Formula; Theory; Remark; Result
Al(CH3)ClI adsorbate on Al3Ti(110), Al-terminated; rev-vdW-DF2; some starts fell apart, so it may be short-lived; "shortest Al-Ti distance (adsorbate Al, surface Ti) 2.78 Å; minimum Al-Al bond length between adsorbate and surface 2.96 Å; shortest Cl-Al distance (adsorbate Cl, surface Al) 2.34 Å; shortest I-Al distance (adsorbate I, surface Al) 2.71 Å; r(Al–C) within the adsorbate 1.98 Å; r(C–H) within the adsorbate 1.10 Å"
AlH(N(CH3)2) adsorbed on Al-terminated γ-TiAl(110); rev-vdW-DF2; -; "shortest Al-Ti distance (adsorbate Al, surface Ti) 2.69 Å; minimum Al-Al bond length between adsorbate and surface 2.78 Å; shortest N-Al distance (adsorbate N, surface Al) 2.00 Å; r(Al–N) within the adsorbate 2.00 Å; r(C–N) within the adsorbate 1.48 Å; r(Al–H) within the adsorbate 1.61 Å"